First-principles data

## AlAs [F-43m], in compression along [111], other stresses relaxed
RPBE results
compressive Cauchy stress at a compressive strain of 0.8%: 0.97 GPa
compressive Cauchy stress at a compressive strain of 2%: 2.43 GPa
compressive Cauchy stress at a compressive strain of 4%: 4.89 GPa
compressive Cauchy stress at a compressive strain of 6%: 7.34 GPa
compressive Cauchy stress at a compressive strain of 8%: 9.76 GPa
compressive Cauchy stress at a compressive strain of 10%: 12.1 GPa